Q: What does r²SCAN give for Ba5Au2Sb (barium gold antimonide) (No. 140) (remark: metallic, and in good metals electrons carry most of the heat)?
A: The K/μ is 2.78, the longitudinal wave speed c_L is 2.39 km/s, the sound velocity v_T (shear mode) is 1.18 km/s, the average speed of sound is 1.32 km/s, the Debye temperature is 116 K and the minimum phonon thermal conductivity is 0.23 W/(m·K).

Q: What does r²SCAN+rVV10 give for C11H11CdNO5 (No. 2)?
A: The K/μ is 2.31, the longitudinal wave speed c_L is 3.96 km/s, the sound velocity v_T (shear mode) is 2.07 km/s, the average speed of sound is 2.32 km/s, the Debye temperature is 319 K and the minimum phonon thermal conductivity is 0.96 W/(m·K).

Q: What does r²SCAN give for ordered Sr0.3Ca0.7 (No. 12) (remark: metallic, and in good metals electrons carry most of the heat)?
A: The K/μ is 2.10, the longitudinal wave speed c_L is 3.63 km/s, the sound velocity v_T (shear mode) is 1.96 km/s, the average speed of sound is 2.18 km/s, the Debye temperature is 180 K and the minimum phonon thermal conductivity is 0.32 W/(m·K).

Task: estimate the r²SCAN result for intermetallic Ta4Nb2W3 (No. 164) (remark: metallic, and in good metals electrons carry most of the heat).
Answer: K/μ 3.62, longitudinal wave speed c_L 4.48 km/s, sound velocity v_T (shear mode) 2.01 km/s, average speed of sound 2.27 km/s, Debye temperature 262 K and minimum phonon thermal conductivity 0.71 W/(m·K)

Task: estimate the r²SCAN result for InTiNbO6 (indium titanium niobium oxide) (No. 163).
Answer: K/μ 2.14, longitudinal wave speed c_L 7.30 km/s, sound velocity v_T (shear mode) 3.92 km/s, average speed of sound 4.37 km/s, Debye temperature 575 K and minimum phonon thermal conductivity 1.6 W/(m·K)

Q: What does r²SCAN give for Ca2AuGe (calcium gold germanide) (No. 11) (remark: metallic, and in good metals electrons carry most of the heat)?
A: The K/μ is 1.88, the longitudinal wave speed c_L is 3.88 km/s, the sound velocity v_T (shear mode) is 2.16 km/s, the average speed of sound is 2.41 km/s, the Debye temperature is 245 K and the minimum phonon thermal conductivity is 0.53 W/(m·K).

Q: What does r²SCAN give for Sr2Pd3ZnSi4 (strontium palladium zinc silicide) (No. 115) (remark: metallic, and in good metals electrons carry most of the heat)?
A: The K/μ is 2.23, the longitudinal wave speed c_L is 5.10 km/s, the sound velocity v_T (shear mode) is 2.70 km/s, the average speed of sound is 3.02 km/s, the Debye temperature is 339 K and the minimum phonon thermal conductivity is 0.83 W/(m·K).

Task: estimate the r²SCAN result for intermetallic Sc3RhPd2 (No. 123) (remark: metallic, and in good metals electrons carry most of the heat).
Answer: K/μ 3.29, longitudinal wave speed c_L 5.06 km/s, sound velocity v_T (shear mode) 2.35 km/s, average speed of sound 2.65 km/s, Debye temperature 304 K and minimum phonon thermal conductivity 0.81 W/(m·K)

Q: What does r²SCAN give for CaBi2Ta2O9 (Cmc21)?
A: The K/μ is 1.23, the longitudinal wave speed c_L is 4.49 km/s, the sound velocity v_T (shear mode) is 2.80 km/s, the average speed of sound is 3.09 km/s, the Debye temperature is 388 K and the minimum phonon thermal conductivity is 1.0 W/(m·K).

Task: estimate the r²SCAN result for intermetallic Rh4PdIn5 (No. 123) (remark: metallic, and in good metals electrons carry most of the heat).
Answer: K/μ 3.19, longitudinal wave speed c_L 4.61 km/s, sound velocity v_T (shear mode) 2.17 km/s, average speed of sound 2.44 km/s, Debye temperature 284 K and minimum phonon thermal conductivity 0.76 W/(m·K)

Task: estimate the r²SCAN result for 36H-carborundum (No. 156).
Answer: K/μ 1.12, longitudinal wave speed c_L 12.4 km/s, sound velocity v_T (shear mode) 7.93 km/s, average speed of sound 8.72 km/s, Debye temperature 1191 K and minimum phonon thermal conductivity 3.3 W/(m·K)
In the lab, SiC (3C, F-43m) shows a Debye temperature of 1200 K (300 K). In the lab, SiC (phase not stated) shows a longitudinal speed of sound of 13.06 km/s and a transverse speed of sound of 7.5 km/s (ceramic, 298 K, hot-pressed).

Task: estimate the r²SCAN result for SrMgSn (P63mc) (remark: metallic, and in good metals electrons carry most of the heat).
Answer: K/μ 1.25, longitudinal wave speed c_L 4.17 km/s, sound velocity v_T (shear mode) 2.59 km/s, average speed of sound 2.86 km/s, Debye temperature 274 K and minimum phonon thermal conductivity 0.54 W/(m·K)

Q: What does r²SCAN give for BiCuOS (P4/nmm)?
A: The K/μ is 2.56, the longitudinal wave speed c_L is 4.18 km/s, the sound velocity v_T (shear mode) is 2.12 km/s, the average speed of sound is 2.38 km/s, the Debye temperature is 280 K and the minimum phonon thermal conductivity is 0.74 W/(m·K).

Q: What does r²SCAN+rVV10 give for AgMn2SnSe4 (silver manganese tin selenide) (No. 121) (remark: metallic, and in good metals electrons carry most of the heat)?
A: The K/μ is 7.37, the longitudinal wave speed c_L is 3.42 km/s, the sound velocity v_T (shear mode) is 1.16 km/s, the average speed of sound is 1.32 km/s, the Debye temperature is 131 K and the minimum phonon thermal conductivity is 0.36 W/(m·K).

Q: What does r²SCAN+rVV10 give for CuAuIn2Te4 (copper gold indium telluride) (No. 82)?
A: The K/μ is 2.87, the longitudinal wave speed c_L is 3.38 km/s, the sound velocity v_T (shear mode) is 1.65 km/s, the average speed of sound is 1.85 km/s, the Debye temperature is 175 K and the minimum phonon thermal conductivity is 0.37 W/(m·K).

Task: estimate the r²SCAN result for monoclinic dicopper tin trisulfide.
Answer: K/μ 2.53, longitudinal wave speed c_L 4.90 km/s, sound velocity v_T (shear mode) 2.49 km/s, average speed of sound 2.79 km/s, Debye temperature 307 K and minimum phonon thermal conductivity 0.75 W/(m·K)
Experiment gives Cu2SnS3 (high-temperature cubic, F-43m) a longitudinal speed of sound of 4.95 km/s (polycrystal, ultrasonic). Experiment gives Cu2SnS3 (phase not stated) a Debye temperature of 214 K.

Task: estimate the r²SCAN result for TaRhB3 (Cmcm) (remark: metallic, and in good metals electrons carry most of the heat).
Answer: K/μ 1.78, longitudinal wave speed c_L 7.02 km/s, sound velocity v_T (shear mode) 3.98 km/s, average speed of sound 4.43 km/s, Debye temperature 626 K and minimum phonon thermal conductivity 1.9 W/(m·K)

Q: What does r²SCAN give for ordered Hf0.25Ti0.75Mn2 (No. 156) (remark: metallic, and in good metals electrons carry most of the heat)?
A: The K/μ is 0.95, the longitudinal wave speed c_L is 5.40 km/s, the sound velocity v_T (shear mode) is 3.57 km/s, the average speed of sound is 3.91 km/s, the Debye temperature is 476 K and the minimum phonon thermal conductivity is 1.2 W/(m·K).

Task: estimate the r²SCAN+U result for K2NaMoF6 (potassium sodium molybdenum fluoride) (No. 225).
Answer: K/μ 1.92, longitudinal wave speed c_L 4.92 km/s, sound velocity v_T (shear mode) 2.73 km/s, average speed of sound 3.04 km/s, Debye temperature 364 K and minimum phonon thermal conductivity 0.93 W/(m·K)

Q: What does r²SCAN give for Ba4AlNbO8 (P21/c)?
A: The K/μ is 2.18, the longitudinal wave speed c_L is 4.80 km/s, the sound velocity v_T (shear mode) is 2.56 km/s, the average speed of sound is 2.86 km/s, the Debye temperature is 334 K and the minimum phonon thermal conductivity is 0.85 W/(m·K).

Task: estimate the r²SCAN result for KTaS5 (potassium tantalum sulfide) (No. 14).
Answer: K/μ 2.03, longitudinal wave speed c_L 2.96 km/s, sound velocity v_T (shear mode) 1.62 km/s, average speed of sound 1.80 km/s, Debye temperature 186 K and minimum phonon thermal conductivity 0.42 W/(m·K)

Task: estimate the r²SCAN result for intermetallic Ag2Zn (No. 139) (remark: metallic, and in good metals electrons carry most of the heat).
Answer: K/μ 3.96, longitudinal wave speed c_L 3.82 km/s, sound velocity v_T (shear mode) 1.66 km/s, average speed of sound 1.87 km/s, Debye temperature 221 K and minimum phonon thermal conductivity 0.62 W/(m·K)

Q: What does r²SCAN give for Rb2TcH9 (rubidium technetium hydride) (No. 189)?
A: The K/μ is 2.36, the longitudinal wave speed c_L is 3.07 km/s, the sound velocity v_T (shear mode) is 1.60 km/s, the average speed of sound is 1.79 km/s, the Debye temperature is 223 K and the minimum phonon thermal conductivity is 0.61 W/(m·K).

Task: estimate the r²SCAN+rVV10 result for AuSb2Xe2F12 (No. 2).
Answer: K/μ 1.87, longitudinal wave speed c_L 2.35 km/s, sound velocity v_T (shear mode) 1.31 km/s, average speed of sound 1.46 km/s, Debye temperature 167 K and minimum phonon thermal conductivity 0.41 W/(m·K)